Simulation summary

Calculations on VPd2Ag [P4/mmm] with PBEsol yield a lowest optical phonon at the zone centre (negative if imaginary) of 98.39 cm⁻¹, a resistivity from phonons at 300 K (in the basal plane) of 18.79 μΩ cm, a resistivity from phonons at 300 K (along c) of 25.52 μΩ cm and an electrons' mean free path at 300 K of 5.582 nm. Calculations on Na2NiO2 [P-3m1] with PBEsol+U (remark: doubtful; without LO-TO splitting) yield a highest zone-center phonon frequency of 415 cm⁻¹. With r²SCAN, we obtain for MgPt2Ga [I4/mmm] a resistivity at 300 K of 5.6 μΩ cm. With WC, we obtain for 3R-silver indium oxide (-3% uniaxial deformation along [11-20], cell otherwise fixed) an energy relative to the unstrained cell of 7.145 meV/atom and a uniaxial stress, positive in tension of -5.277 GPa. Calculations on NaK2I3 [I4/mmm] with HSE06 yield a theoretical smallest direct gap of 4.670 eV and a hole mass (harmonic mean over directions) of 1.097 m_e. Calculations on HfZrCGe [P-6m2] with rev-vdW-DF2 yield a density of states within about 0.2 eV of the Fermi level of 0.358 states/eV per atom. With PBEsol, we obtain for NbSbO5 [P4/n] an elastic constant C13 of 34.15 GPa, an elastic constant C33 of 120.7 GPa, an elastic constant C44 of 38.60 GPa, a Poisson's ratio (Hill average) of 0.195, a longitudinal speed of sound in a polycrystal of 4.412 km/s and a transverse speed of sound in a polycrystal of 2.716 km/s. Calculations on A15 V3Ir (+1.5% shear deformation between [001] and [110]) with MS0 yield a density of states within about 0.2 eV of the Fermi level of 0.443 states/eV per atom, an energy relative to the unstrained cell of 0.870 meV/atom and a shear stress of 1.431 GPa. With r2SCAN+D4+SOC, we obtain for HgP2 [Pna2_1] a theoretical smallest direct gap of 1.690 eV. Calculations on corundum-type iridium(III) oxide with LDA yield a hole mass (harmonic mean over directions) of 3.785 m_e. Calculations on Al2SSe2 [Imm2] with rMGGAC yield a theoretical band gap of 3.08 eV. Calculations on In3Al2P3As2 [Imm2] (+2% equibiaxial strain in (001), other strain components zero) with PBEsol (remark: without LO-TO splitting) yield a highest zone-center phonon frequency of 388 cm⁻¹.